We ran revPBE on a (110)-oriented RuNiGe₂ surface (space group P4/mmm, no. 123) (6.4 Å thin film) (remark: doubtful: it includes the strain energy of another functional's geometry) and found that its surface energy is 0.49 J/m2.
We ran GGA-PBE on Li₂TaNbO₆ (space group R3, no. 146) and found that its formation energy is -2.64 eV/atom.
We ran PBE0@PBE on Zr2SSe3 (space group Cm) and found that its computed smallest direct gap is 1.964 eV.
We ran r2SCAN+D3(BJ) on an ultrathin sheet of ordered Hf₀.₇₅Zr₀.₂₅Se₂ (space group C2/m, no. 12) (1-layer) and found that its electron affinity is 5.00 eV.
When Ge₂Si₅C (space group Pmm2, no. 25) is calculated with GFN1-xTB (tight binding), the density of states within about 0.4 eV of the Fermi level is 0.094 states/eV per atom.
When LaY3Zr4O14 (space group R-3m) is calculated with r2SCAN meta-GGA, the volume is 13.5 Å³/atom.
We ran r2SCAN meta-GGA on the (001) surface of MoGeSi (space group Cmcm) (7.0 Å film) and found that its density of states within about 0.2 eV of the Fermi level is 0.671 states/eV per atom.
When Ag substituting for Mg in MgRuSn4 (space group I4/mcm) (1 in 4) is calculated with BLYP, the density of states within about 0.4 eV of the Fermi level is 0.253 states/eV per atom.